DFT results

Calculations on rhombohedral vanadium aluminum carbide (R-3m) (on the lattice of Ti2AlC) with HSE06 hybrid DFT yield a density of states within about 0.2 eV of the Fermi level of 0.590 states/eV per atom and a mean Fermi velocity of 3.466 10⁵ m/s.

Calculations on rhombohedral YScP2 (R-3m) with rSCAN yield a density of states within about 0.2 eV of the Fermi level of 0.097 states/eV per atom.

Calculations on tetragonal SrLaYAg (P4mm) with HSE06 hybrid DFT yield a density of states within about 0.2 eV of the Fermi level of 0.954 states/eV per atom and a mean Fermi velocity of 2.803 10⁵ m/s.

Calculations on monoclinic CoV2S6 (C2/m) with rev-vdW-DF2 yield a density of states within about 0.2 eV of the Fermi level of 0.497 states/eV per atom, a spin polarisation near the Fermi level of 50.15 % and a largest spin moment on one atom of 0.443 μB.

Calculations on orthorhombic Hf2ZrNbN4 (Pmmm) with r2SCAN+D3(BJ) yield a density of states within about 0.2 eV of the Fermi level of 0.326 states/eV per atom.

Calculations on RuSi (P4/nmm) with r2SCAN+SOC yield a density of states within about 0.2 eV of the Fermi level of 0.467 states/eV per atom.

With optB88-vdW, we obtain for Ca3In2Al (P4/mmm) a density of states within about 0.2 eV of the Fermi level of 0.503 states/eV per atom.

Calculations on tetragonal Pt5SiAs (P4/mmm) (on the lattice of Ni5SiAs) with HSE06 hybrid DFT yield a density of states within about 0.2 eV of the Fermi level of 0.276 states/eV per atom.

Calculations on cubic PbTaO3 (Pm-3m) with vdW-DF3-opt1 yield a density of states within about 0.2 eV of the Fermi level of 0.429 states/eV per atom.

With r2SCAN meta-GGA, we obtain for hexagonal molybdenum mononitride (P63/mmc) (+0.75% uniaxial strain along [0001]) a density of states within about 0.2 eV of the Fermi level of 0.352 states/eV per atom, an energy relative to the unstrained cell of 1.186 meV/atom and a uniaxial stress, positive in tension of 5.044 GPa.

With r2SCAN meta-GGA, we obtain for orthorhombic TaRuIrAl (Pmmm) a density of states within about 0.2 eV of the Fermi level of 0.443 states/eV per atom, a mean Fermi velocity of 5.132 10⁵ m/s, a Drude plasma energy (mean over directions) of 4.850 eV and a resistivity times mean free path, ρλ (mean over directions) of 12.32 10⁻¹⁶ Ω m².

Calculations on trigonal palladium diselenide (P-3m1) (on the lattice of PdTe2) with rVV10 yield a density of states within about 0.2 eV of the Fermi level of 0.539 states/eV per atom and a mean Fermi velocity of 3.644 10⁵ m/s.

With r2SCAN meta-GGA, we obtain for tetragonal In2SnPb (I-4m2) (+2% uniaxial strain along [010], other dimensions held) a density of states within about 0.2 eV of the Fermi level of 0.521 states/eV per atom, an energy relative to the unstrained cell of 1.905 meV/atom and a uniaxial stress, positive in tension of 1.022 GPa.

With optB86b-vdW, we obtain for tetragonal Ca2HgNSb (P4/mmm) a density of states within about 0.2 eV of the Fermi level of 0.297 states/eV per atom.

With AM05, we obtain for orthorhombic TiRu2RhAl2 (Cmmm) (+2.4% uniaxial strain along [010], other dimensions held) a density of states within about 0.2 eV of the Fermi level of 0.435 states/eV per atom.

With r2SCAN meta-GGA, we obtain for cubic VRuCuZn (F-43m) a density of states within about 0.2 eV of the Fermi level of 0.758 states/eV per atom, a mean Fermi velocity of 3.327 10⁵ m/s, a spin polarisation near the Fermi level of 17.50 % and a largest spin moment on one atom of 1.179 μB.